- germanium diffusion via O-Si⁴⁺-O around site 9 (Si-O-Si bond angles of 118° and 126°) in amorphous SiO2 in the presence of an O vacancy: r²SCAN (CP2K, relaxed, arrangements: 3, cutoff ry: 1600, force limit: 0.015) E_f (relative to the atom in c-Si) 6.34 eV
- O jump along Si(0)-Si(2+)-O in model B of the SiO2/Si(001) interface (entry 12, with Si-Si bond length 2.34 Å and Si-O-Si bond angle 138°): HSE06 (VASP, on a learned potential's structure, mesh: 2) E_f (relative to the atom in c-Si) -0.8 eV
- Si migration along O-Si⁴⁺-O at the Si(110)/SiO2 interface under -0.1% strain (model A, around site 12, Si-O-Si angles 131° and 129°): r²SCAN (VASP, relaxed, arrangements: 3) E_f (relative to the atom in c-Si) 3.81 eV
- S hop along Si2+–O–Si4+ (Si(001)/SiO2 interface, model A, crossing 29, θ(Si–O–Si) = 171°): hybrid DFT (HSE06) E_f (relative to the atom in c-Si) 1.44 eV, energy difference for the hop (final minus initial) 0.290 eV, migration barrier 0.67 eV
- P migration along Si³⁺–O–Si³⁺ at the Si(110)/SiO2 interface (model A, across site 29, Si–O–Si angle 150°): hybrid DFT (HSE06) E_f (relative to the atom in c-Si) 3.56 eV
- B hopping along Si⁰-Si²⁺-O at a Si(001)/SiO2 interface, model B (entry 29: Si-Si 2.36 Å, Si-O-Si 143°) at -1.2% strain: hybrid DFT (HSE06) E_f (relative to the atom in c-Si) 2.05 eV
- Sb hopping along Si⁴⁺-O-Si⁴⁺ in amorphous SiO2, model A (across 1: Si-O-Si 119°): hybrid DFT (HSE06) E_f (relative to the atom in c-Si) 3.41 eV, energy difference for the hop (final minus initial) -0.300 eV, migration barrier 0.29 eV